Computed values

formula, space group, system, theory, remark, result
O2PbSTi, "Pmm2, #25", -, DFT (PBEsol), -, hole conductivity effective mass (directional harmonic mean) 0.239 mₑ
Al4PSb3, "P-43m, #215", "+3% uniaxial deformation along [111], cell otherwise fixed", DFT (PBEsol), -, electron band mass 0.20 mₑ
ScAlO3 (scandium aluminate), "R32, #155", -, PBE0, -, calculated lowest direct band-gap energy E_dir 7.095 eV
HfSe2SnTe2, -, nanosheet, DFT (PBEsol), doubtful: it includes the strain energy of another functional's geometry, formation energy per atom -0.55 eV per atom
Pd2GeSi, Pmc21, "+2% uniaxial strain along [001], other dimensions held", DFT (PBEsol), doubtful, density of electronic states g(E) within roughly 0.2 eV on either side of the Fermi level 0.251 states/eV per atom
Al2BiO6Ru, "R3, #146", at p = 5 GPa, WC, -, density of electronic states g(E) within roughly 0.2 eV on either side of the Fermi level 0.415 states/eV per atom; electron spin polarization in an energy window around E_F -91.30 %; largest atomic spin magnetic moment 0.732 Bohr magnetons
Ca2MgPdZn, "Imm2, #44", -, DFT-LDA, doubtful: it includes the strain energy of another functional's geometry, formation energy per atom -0.44 eV per atom
C2MoTa, "R-3m, #166", -, PET-OMAD-S (machine-learned potential), -, volume per atom 10.6 Å³ per atom
Al2BiLuO6, "P4/mmm, #123", at p = 10 GPa, HSE06@PBE, -, calculated E_g 4.55 eV
Co8MoNi, "P3m1, #156", -, PET-OMat-S (machine-learned potential), without LO-TO splitting, ω_max(Γ) 280 cm⁻¹
AgCoZn2, "P4/mmm, #123", -, PW91, without LO-TO splitting, ω_max(Γ) 224 cm⁻¹
GeSi3, "P-4m2, #115", ε_biax = -1.5% in the (100) plane, DFT (PBE), -, lattice parameter c 5.454 Å; ρ 3.131 g/cm³; ⟨d_NN⟩ 2.368 Å; shortest Ge nearest-neighbour distance 2.394 Å; longest Ge bond length in the first coordination shell 2.410 Å; strain perpendicular to the (100) plane 0.759 %
CdTe2Zn, "P3m1, #156", ε_biax = +0.75% in the (0001) plane, DFT (PBE), -, electron band mass 0.06 mₑ
matlockite (ClFPb), -, ε_biax = -3% in the (100) plane, DFT-LDA, -, strain energy per atom 10.17 meV atom⁻¹; direction-averaged in-plane stress σ_ip (positive for tension) -2.956 GPa
GaLuO3, "I4/mcm, #140", -, MACE-MPA-0 (machine-learned potential), -, formation energy per atom -2.72 eV per atom
TaSiC2, P3m1, +0.75% biaxial strain in the (0001) plane, DFT (PBE), -, volume per atom 12.5 Å³ per atom